Computed values

NbWS3Se in P3m1 by DFT-LDA => electronic density of states near the Fermi level (within about 0.4 eV) 0.382 states/eV per atom
La4BiSb in I4mm, substitutional tin on the antimony site (SnSb), on 1 of 5 sublattice sites by DFT (PBEsol) => electronic density of states near the Fermi level (within about 0.4 eV) 1.220 states/eV per atom